Computed values

## amorphous indium-gallium oxide (1:2 In:Ga), In atom (with a share of the trapped electrons; neighbours O at 2.08, 2.23, 2.41 and 2.51 Å; nearest metal Ga at 2.69 Å; 1.58 Å from the defect) at an O vacancy holding one H (charge -1; as H on metal; the missing O was bonded to 1 In and 2 Ga; nearest metals Ga at 1.5 Å, In at 1.6 Å, Ga at 2.3 Å, Ga at 3.3 Å and In at 3.4 Å)
LAK on r2SCAN geometries results
remark: such values missed their lab check, which had only other elements; a learned potential made the glass; metals trap two of the electrons, and in HSE06 such forms are almost never as stable as charge +1; the sign means little, as η is near 1
¹¹⁵In C_Q: 326 MHz
electric-field-gradient (EFG) asymmetry η: 0.96

## surface step MoO₂Cl₂* + Al* → MoO₂Cl* + AlCl* on an Mo(110) slab carrying 14.3 preadsorbed Al atoms per nm², supercell area of 1.12 nm²
rev-vdW-DF2 results
remark: the barrier may be too low, as DFT didn't follow the whole path
breaking Mo-Cl bond distance at the TS: 2.36 Å
d(Cl–Al) at the transition state for the incipient bond: 3.40 Å
abs(ν_imag) at the TS, rigid slab: 51 cm^-1
net charge on the adsorbate at the saddle point (Bader partitioning): -3.26 e
ZPE(TS) − ZPE(reactant state): -0.01 eV

## amorphous mixed oxide of indium, gallium and zinc in the atomic proportions 2:3:1, O atom (bonded to 3 In and 1 Zn; 2.93 Å from the defect) at an O vacancy (charge 0; the missing O was bonded to 1 In and 2 Ga; nearest metals In at 1.3 Å, Ga at 1.8 Å, Ga at 2.4 Å, In at 3.3 Å and Zn at 3.5 Å)
LAK on r2SCAN geometries results
remark: such values missed their lab check; a learned potential made the glass
C_Q(¹⁷O): -2.74 MHz

## aqueous-phase B–O bond breaking in the B(OH)F-OSi(OH)₃ borosilicate-glass cluster model by anionic HF₂⁻ with NH₄⁺, extra explicit H2O: 3, etchant: 1 mol/L, preassociated, mechanism: associative
ωB97M-V/SMD//B3LYP-D4 results
remark: this method missed its lab check; rough, as its top isn't a saddle
gas-phase electronic energy component of the Gibbs free energy of activation at 25 °C: 67.4 kJ mol⁻¹
continuum solvation component of the Gibbs free energy barrier at 25 °C: -11.5 kJ mol⁻¹
ZPE contribution to ΔG‡ at 25 °C: -4.4 kJ mol⁻¹
thermal enthalpy term in the activation free energy at 25 °C: 0.7 kJ mol⁻¹
entropic component of the activation free energy (−TΔS, 25 °C): -2.7 kJ mol⁻¹

## fully strained Si₀.₅Ge₀.₅ epilayer on (001)-oriented silicon, Si atom (bonded to 3 Si at 2.33 to 2.35 Å and 1 Ge at 2.38 Å; 3.0 Å from the defect's centre; 0.7 Å into the Si0.5Ge0.5 from the interface) at interstitial H (charge +1; at the interface) in a stack
r2SCAN ΔSCF on HSE06 geometries results
remark: atoms' shifts narrowly missed their lab check; one small model of the interface; the frozen core made Si's shifts 12% too large in test molecules
ΔBE (Si 2p, same atom, with defect minus without): 0.32 eV

## amorphous indium-zinc oxide (5:1 In:Zn), H on metal at interstitial H (charge -1)
HSE06 on r2SCAN geometries results
remark: such values missed their lab check, which had only other elements; a learned potential made the glass; some sites aren't minima in HSE06; some sites include a lasting rearrangement of the glass; most sites probably have a lower form
²H quadrupole coupling e²qQ/h (C_Q), average magnitude over 30 sites: 0.054 MHz
min abs(C_Q) for ²H over 30 sites: 0.027 MHz
largest absolute ²H quadrupole coupling constant C_Q among 30 sites: 0.101 MHz
site-to-site variation in the absolute ²H quadrupole coupling constant C_Q (1σ, 30 sites): 0.017 MHz
mean absolute value of C_Q(H-2) over the 17 sites bonded to 2 In: 0.057 MHz
mean absolute value of C_Q(H-2) over the 5 sites bonded to 3 In: 0.049 MHz

## clean GaN(101̄0), Al atom (in CH3AlCl; bonded to C and Cl, and to 2 N and Ga of the surface) of reacted AlMe2Cl (split into CH3AlCl (on Ga and N) and CH3 (on Ga)), adsorbed at an areal density of 1.01/nm²
HSE06 ΔSCF on r2SCAN+rVV10 geometries results
remark: not checked against measurements; other products may be lower
Al 2p3/2 core-electron binding energy shift (ΔCEBE) relative to Al attached to 2 C and Cl in an isolated (CH3)2AlCl molecule: -1.63 eV

## amorphous mixed oxide of indium, gallium and zinc in the atomic proportions 1:2:1, O atom (bonded to 2 In and 1 Zn; 3.58 Å from the defect) at an O vacancy (charge +2; the missing O was bonded to 1 In, 1 Ga and 1 Zn; nearest metals Ga at 1.9 Å, Zn at 2.1 Å, In at 3.0 Å, In at 3.1 Å and In at 3.4 Å)
LAK on r2SCAN geometries results
remark: such values missed their lab check; a learned potential made the glass; the structure isn't a minimum in HSE06; includes a lasting rearrangement of the glass
C_Q(¹⁷O): 5.34 MHz

## ferroelectric orthorhombic hafnium oxide, C–Ti defect pair (C_O–Ti_Hf), charge +2, at a 3-fold site of O, C1 symmetry, local vibrational mode: the only one
r2SCAN results
kinetic energy distribution (KED) fraction for the C atom in the defect: 0.73
fraction of the mode's kinetic energy on one O atom 1.46 Å from the defect C atom: 0.13
fraction of the mode's kinetic energy on one O atom 1.48 Å from the defect C atom: 0.09
squared amplitude of the normalized mass-weighted eigenvector on a Ti atom 1.97 Å from the defect C: 0.03

## [Te(C₂HO₄)(OH)₃](aq), seesaw, singlet, ligand bound by 1 carboxyl O, protonated at carboxyl O; ligand, in any protonation state: oxalate
B3LYP-D4/C-PCM with no outer waters results
O–H bond length for the most positively charged H: 0.981 Å
zero-point vibrational energy: 203.2 kJ mol⁻¹
coordination number of tellurium: 4

## monoclinic zirconia in P2₁/c, no. 14, Al–F defect pair (Al_Zr–Fᵢ), charge -1, spin 1/2, about C1 symmetry, nucleus: O with 1 O at 2.07 Å and 3 Zr at 2.21 to 2.26 Å, part of the defect and with the most spin
HSE06 results
remark: this charge is never the stable one
¹⁷O A_iso: -56.1 MHz
anisotropic ¹⁷O hyperfine coupling constant b (A∥ = a + 2b): -99.3 MHz
nuclear quadrupole coupling constant of ¹⁷O: -9.29 MHz
EFG asymmetry (Vxx − Vyy)/Vzz: 0.15
net unpaired spin inside the atomic Voronoi polyhedron: 0.624 electrons
net s-electron spin within the atom's projector augmented-wave sphere: 0.011 electrons

## thermal ALD of TiSi2 on Si/Ti-terminated C54-TiSi2(131) (axes a < b < c) from Ti(C6H6)2, then SiH2Cl2, doses: 10 Pa for 2 s then 100 Pa for 10 s, with 5 s purges
a mean-field microkinetic model on rev-vdW-DF2 (worse than guessing on published processes) results
remark: this model missed its lab check; the model has no sink for the precursor's carbon, so any that stays limits growth; saturation is unsure, as dense layers rebuild the surface; no growth of TiSi2, with solid SiC favoured; that may be false, as this functional puts deposition too far uphill
net number of Si atoms deposited per unit area per cycle at 100 °C: 0.00 atoms/nm²
net number of Ti atoms deposited per unit area per cycle at 100 °C: 0.00 atoms/nm²
net number of Si atoms deposited per unit area per cycle at 200 °C: 0.00 atoms/nm²
net number of Ti atoms deposited per unit area per cycle at 200 °C: 0.00 atoms/nm²
net number of Si atoms deposited per unit area per cycle at 300 °C: 0.00 atoms/nm²
net number of Ti atoms deposited per unit area per cycle at 300 °C: 0.00 atoms/nm²

## the reaction MoOCl* → MoO* + Cl* on Si-terminated Mo3Si(110) precovered with 14.8 Si per nm², 1.35 nm² cell
harmonic transition-state theory on optB88-vdW//rev-vdW-DF2 results
remark: the same calculation in rev-vdW-DF2 missed its lab check on clean surfaces' barriers; an adsorbed state may be short-lived; the layer has a lower arrangement that the search missed; the surface itself rearranges
log10 k_fwd (s⁻¹) at 200 °C: 7.2
log10 k_fwd (s⁻¹) at 300 °C: 8.1
log10 k_fwd (s⁻¹) at 400 °C: 8.7

## platinum cobalt oxide (PtCoO₂) in R3̄m, no. 166, delafossite structure, in shear on (0001) along [01-10], other stresses relaxed
r2SCAN results
remark: not checked against measurements
critical engineering shear strain at the stress peak: 36.8 %

## RuAl in Pm-3m, Be migration by the vacancy mechanism, on Ru's site, paired with a vacancy of Ru
r2SCAN results
QTAIM (Bader) net atomic charge of Be at the saddle point: 0.63 e
μ(Be) at the transition state: 0 Bohr magnetons
relaxation volume ΔV_rel at the transition state: 0.8 Å^3
shortest Be-Al interatomic distance at the saddle point: 2.57 Å
shortest Be-Ru interatomic distance at the saddle point: 2.71 Å

## α-cristobalite SiO2(101) with 4.9 single silanols per nm², band of the Si-O stretch of OH bonded to Si (mixed with the bend of OH bonded to Si; motion of the slab's own bonds; the lower in wavenumber of 2 such; 2 modes per cell) at the reacting site after the step Hf-O-H* + HfCl4 → Hf-O-HfCl3* + HCl (earlier: HfCl4 binds at O-H and loses Cl as HCl, then H2O replaces the grafted group's Cl with OH, releasing HCl (three times)), 1.6 nm² cell
r2SCAN+rVV10 results
remark: such values missed their lab check in r2SCAN+rVV10; the product may have lower forms
harmonic freq. (intensity-weighted avg.): 905 cm^-1

## bare 4H-SiC(11-20), surface C atom (bonded to H and 3 Si; level with the adsorbate-free surface's top heavy atom) beside reacted HCl (split into Cl (on Si) and H (on C)), coverage 0.93 per nm²
r2SCAN+rVV10 results
remark: other products may be lower
interatomic distance between bonded C and H atoms: 1.09 Å
d_min(C–Si): 1.82 Å
C-Si bond length (max): 1.98 Å

## beta-Ga2O3 in C2/m, Si on Ga's site next to Ti on Ga's site, charge +1, spin 1/2, on the Ga site with 4 O at a mean 1.84 Å and the Ga site with 6 O at a mean 2.00 Å, about Cs symmetry, nucleus: Ti with 6 O at 1.96 to 2.14 Å, part of the defect and with the most spin
PBEsol on HSE06 geometries results
remark: transition-metal guests' couplings missed their lab check; the orbital term is left out, and may be large
dipolar hyperfine constant T for ⁴⁷Ti (A∥ = a_iso + 2T): 11.9 MHz

## cubic yttrium oxide in Ia3̄, no. 206, F–vacancy defect pair (F_O–Vac_Y), charge -1, spin 1/2, on the Y site with 6 O at a mean 2.28 Å, about C1 symmetry, nucleus: Y with 6 O at 2.23 to 2.32 Å, 2.3 Å from the atom with the most spin
HSE06 results
remark: this charge is never the stable one
net unpaired spin inside the atomic Voronoi polyhedron: -0.006 electrons
net s-electron spin within the atom's projector augmented-wave sphere: -0.001 electrons
p-orbital spin population in the atom's PAW sphere: -0.004 electrons
integrated d spin density inside the atomic PAW sphere: -0.008 electrons
f-electron spin density integrated over the atomic PAW sphere: 0.001 electrons

## rutile tin dioxide, substitutional Cr impurity at the Sn site, charge +1, spin 1/2, about D2h symmetry, nucleus: Sn with 6 O at 2.05 to 2.14 Å, 3.72 Å from the atom with the most spin, mean of 4 alike
r2SCAN on HSE06 geometries results
remark: the ground state is unsure
net unpaired spin inside the atomic Voronoi polyhedron: 0.002 electrons

## amorphous Ga-Zn oxide (Ga:Zn = 1:1), O atom (bonded to 3 Ga and 1 Zn; to 2 Ga and 1 Zn without the defect; 2.62 Å from the defect) at interstitial H (charge -1; as H on metal; nearest metals Ga at 1.6 Å, Zn at 2.2 Å, Ga at 2.5 Å, Zn at 2.9 Å and Zn at 3.0 Å)
r2SCAN results
remark: such values missed their lab check; a learned potential made the glass; usually not the lowest form at this charge
C_Q(¹⁷O): 2.66 MHz
electric-field-gradient (EFG) asymmetry η: 0.61

## missing Si atom near the SiO₂/4H-SiC(112̄0) interface, site bonded to 3 C + 1 O, 4H-SiC region, 0.7 Å from interface 2
r2SCAN results
remark: one site in one model; the defect moves or rebonds away from this site; includes a wider rearrangement of the stack; its rebonding leaves an atom further out short of a bond; the same calculation in HSE06 missed its lab check
Fermi level above the 4H-SiC VBM at which charge states +1 and -1 have equal formation energy: 1.74 eV
Fermi level above the 4H-SiC VBM at which charge states -1 and -2 have equal formation energy: 2.28 eV

## AbbA BcA SnSSe/GaSe bilayer, SnSSe on top with its Se plane facing GaSe, then Sn, then S, stacking listed bottom to top, anions in uppercase, layers strained to a common in-plane lattice constant
optB86b-vdW results
remark: not checked against measurements
vacuum-aligned VBM (upper-side vacuum): -6.268 eV
conduction band minimum relative to the top vacuum level: -5.604 eV

## zinc-blende indium phosphide, In-vacancy-assisted migration of In-site Zr, path: the lowest for long-range travel, charge -2
HSE06 results
remark: the same calculation in r2SCAN missed its lab check
pressure derivative of the migration barrier, dE_m/dP: 0.3 Å^3
strain derivative of the migration barrier for biaxial strain in the (001) plane (tensile positive), minimum over orientations: -56 meV/%
highest slope of migration energy vs. tensile biaxial strain in the (001) plane among hop orientations: 73 meV/%
minimum strain derivative of the migration barrier over orientations, uniaxial stress along [110] (tensile strain positive): -34 meV/%
highest change in migration barrier per unit tensile strain over all orientations, uniaxial stress along [110]: 58 meV/%